Computed values

ωB97M-V//ωB97X-D3(BJ) run on gas-phase dissociative electron attachment e⁻ + ScPhCl2 → ScCl2 + Ph⁻ (remark: not checked against measurements; unsure, as CCSD(T) disagrees) finished: E_th (thermochemical, 0 K) = 2.30 eV
r²SCAN run on O diffusion along the Σ11 (332)[1-10] symmetric tilt grain boundary in bcc Mo (remark: this method missed its lab check) finished: sum of migration energy along [1-10] and any defect formation energy = 1.91 eV, sum of migration energy along [11-3] and any defect formation energy = 1.29 eV
RPBE run on Ru-for-Al substitution at the CSL interface of RuAl(110) and 3C-SiC(111) (Si-terminated), one antisite in an interface area of 1.64 nm², surface-cell ratio 13:20, relative rotation 16.1°, mismatch accommodated in SiC (0.8%, -1.3%) (remark: the same calculation in r2SCAN missed its lab check; an idealized interface, with no sites tried inside the SiC; includes a transfer of charge that parted faces wouldn't have) finished: negative of the Rice–Wang embrittling potency for an antisite atom on the SiC fracture surface = 1.69 eV
GGA-PBEsol run on alpha-cristobalite SiO2 (101) surface carrying 4.9 × 10¹⁴ single silanols/cm², band of the rock of CH3 bonded to C (the lower in wavenumber of 2 such; one mode per cell) at the reacting site after the step O-H* + Hf(MeCp)2Me(OMe) → O-Hf(MeCp)Me(OMe)* + MeCpH, in-plane cell area of 1.6 nm² (remark: not checked against measurements; the product may have lower forms; rough, from few k-points) finished: IR intensity per cell summed over both in-plane directions = 0.5 km/mol
DD-PBE0 on HSE06 geometries run on zircon-type hafnium silicate, lanthanum-on-hafnium substitution (LaHf), charge +1, spin 1, about C1 symmetry, nucleus: La with 8 O at 2.31 to 2.46 Å, part of the defect, 4.84 Å from the atom with the most spin (remark: the defect's images may have set the spin's place; the isotropic part lacks core polarization) finished: A_iso(¹³⁹La) = 12.1 MHz, ¹³⁹La dipolar hyperfine term A_dip (A∥ = A_iso + 2A_dip) = -3.78 MHz
binary-encounter-Bethe (BEB) theory on G0W0 levels//ωB97X-D3(BJ) run on gaseous BH2(NH2), name: aminoborane (remark: not checked against measurements) finished: total ionisation cross section σ_ion for 12 eV electrons = 0.0455 Å², total ionisation cross section σ_ion for 15 eV electrons = 0.619 Å², total ionisation cross section σ_ion for 20 eV electrons = 1.81 Å², total ionisation cross section σ_ion for 30 eV electrons = 3.62 Å², total ionisation cross section σ_ion for 50 eV electrons = 5.07 Å², total ionisation cross section σ_ion for 70 eV electrons = 5.37 Å²
ωB97X-D3(BJ) run on the gas-phase ligand exchange Sc(Me-amd)Cp2 + AlCl3 → ScCp2Cl + Al(Me-amd)Cl2, Me-amd: N,N'-dimethylacetamidinate finished: Sc-Cl distance (new bond, first product) = 2.37 Å, Mayer bond order (MBO) of the newly formed Sc–Cl bond in the first product = 1.00, Hirshfeld charge q(Sc) in the first product = 0.44 e, Al-N bond length in the second product (bond formed by the reaction) = 1.90 Å, Mayer's bond order for the new aluminum-nitrogen bond in the second-listed product = 1.46, Hirshfeld charge of the aluminum atom in the second product = 0.46 e
LDA run on (001) superlattice composed of the perovskites SrTiO3 and CaTiO3, 1 and 3 cation planes in turn, stress-free, space group Pmc21, pseudocubic axes a ≤ b, single domain at 0 K and fixed strain (remark: the same calculation in r2SCAN+rVV10 missed its lab check; functionals disagree over twofold along one direction; the cell is polar, so this may be a frozen ferroelectric's response; omits the quantum motion that keeps real SrTiO3 non-polar) finished: smallest principal static dielectric constant ε_s,min = 199, median eigenvalue of the static permittivity tensor ε_s = 211, maximum principal static relative permittivity = 340
PBEsol ΔSCF on HSE06 geometries run on all-amorphous ZrO2-on-Al2O3 stack, O atom (bonded to 3 Zr at 2.06 to 2.11 Å; 3.5 Å from the defect's centre; 4.9 Å into the amorphous ZrO2 from the interface) at interstitial H (charge +1; 5.1 Å into the amorphous ZrO2 from the interface) in a stack (remark: atoms' shifts narrowly missed their lab check; one small model of the interface; includes a wider rearrangement of the stack) finished: O 1s binding energy shift with respect to the same atom without the defect = 0.03 eV, O 1s core-level shift in the initial-state approximation, with respect to the same atom in the absence of the defect = 0.03 eV, final-state contribution to the O 1s core-level shift relative to the same atom without the defect = 0.00 eV
harmonic transition-state theory on optB88-vdW//rev-vdW-DF2 run on Al(N(CH3)3)* → Al* + N(CH3)3* on Al-terminated NiAl(100) (remark: the same calculation in rev-vdW-DF2 missed its lab check on barriers) finished: log10 of the forward rate constant in s⁻¹ at 200 °C = 5.1, log10 of the forward rate constant in s⁻¹ at 300 °C = 6.6, log10 of the forward rate constant in s⁻¹ at 400 °C = 7.7, lg(k_rev/s⁻¹) at 300 °C, site-normalised, unit coverages = 7.1
r²SCAN run on sinoite (disilicon dinitride oxide), bismuth-on-silicon substitution (BiSi), total magnetization (μB): 1 for q = 0, 0 for q = -1 finished: configuration-coordinate difference ΔQ between the q = 0 and q = -1 equilibrium geometries = 5.07 amu^½ Å, largest atomic displacement between the 0 and -1 charge states = 0.54 Å
r2SCAN on r2SCAN+rVV10 geometries run on Ir(111) with one fcc-bound O atom per four top-layer Ir atoms (2×2 periodicity), C atom (bonded to 2 H and 2 C; one of 5 alike) of intact adsorbed (1,5-cyclooctadiene)(ethylcyclopentadienyl)iridium, coverage 0.98 × 10¹⁴ cm⁻² (remark: the hole is probably overscreened in this small cell; a charge-transfer final state, so the main line may lie higher) finished: final-state Bader charge of C, including the core-hole charge = -1.07 e, change in adsorbate Bader electron population from the ground state to the core-hole state (overestimates electron transfer) = 0.56